crystal  case  functional  remark  result
sapphire (Al₂O₃)  H–Ge complex (Hᵢ–Ge_Al), q = +1, S = 1/2, approximately C1 symmetry  HSE06  this charge is never the stable one  total net spin on aluminum atoms 0.02 electrons; total net spin on germanium atoms 0.42 electrons; total net spin on hydrogen atoms 0.01 electrons; total net spin on oxygen atoms 0.55 electrons
Si  S–vacancy pair (V_Si–S_Si), charge +1, spin 1/2, about Cs symmetry, nucleus: Si with 4 Si at 2.35 to 2.36 Å, 5.89 Å from the atom with the most spin  PBEsol on HSE06 geometries  the isotropic part lacks core polarization  isotropic part of the ²⁹Si hyperfine tensor -13.2 MHz; b(²⁹Si) (A∥ = a + 2b) -1.58 MHz
sinoite (Si₂ON₂)  Ag dopant on a Si site (Ag_Si)  DD-RSH-CAM  less sure for a partly filled d or f shell; the host's gap may be too wide  ε(-2/-3) − Ev 5.46 eV; Ec − ε(-2/-3) 2.65 eV
gaseous MgH(tBu)⁺  doublet, cation of: (tert-butyl)hydridomagnesium  ωB97X-D3(BJ)  -  energy of zero-point vibrations 3.367 eV